Calculated properties

formula & space group & case & method & result \\
\hline
C14 Laves phase TaCo$_2$ & - & Sc-for-Ta substitution (Sc$_\text{Ta}$), on 1 of 12 sublattice sites & PBEsol & average DOS within approximately ±0.4 eV of the Fermi level 1.363 states/eV per atom; spin polarisation in the vicinity of the Fermi level -7.09 %; M$_{tot}$ per cell 7.245 μB; largest local magnetic moment (spin contribution) 0.467 μB \\
hafnium zirconium aluminum carbide (Hf$_2$Zr$_2$Al$_2$C$_5$) & Cm, no. 8 & Si-for-Al substitution (Si$_\text{Al}$) (4-fold site), on 1 of 6 sublattice sites & mTASK & average DOS within approximately ±0.4 eV of the Fermi level 0.232 states/eV per atom \\
Hf4InGaC2 & C2/m & - & BEEF-vdW & average DOS within approximately ±0.4 eV of the Fermi level 0.294 states/eV per atom \\
D03 triiron aluminide & - & Ag-for-Al substitution (Ag$_\text{Al}$), 12.5% Ag doping & PBEsol & average DOS within approximately ±0.4 eV of the Fermi level 1.032 states/eV per atom; spin polarisation in the vicinity of the Fermi level -25.82 %; M$_{tot}$ per cell 47.99 μB; largest local magnetic moment (spin contribution) 2.402 μB \\